HgMgS2 (space group P-4m2), biaxial ε_∥ = -2%, (001) plane
functional: HSE06@PBE
theoretical minimum vertical band gap: 2.127 eV